DFT results

crystal  symmetry  case  functional  r2SCAN+U BTE 4ph share of heat-carrying phonon scattering at room temperature [%]  phonon mean free path at 50% cumulative lattice thermal conductivity at room temperature (BTE, r2SCAN+U) [nm]
VOF  P2_1/m  temperature: 300  r2SCAN+U  3.6  32.2
KNiO2  P-1  temperature: 300  r2SCAN+U  7.0  11.3
K2Cu3(SeO3)4  P-1  temperature: 300  r2SCAN+U  22.0  11.1
Cs2Ni2Mo3O12  P213  temperature: 300  r2SCAN+U  24.0  21.6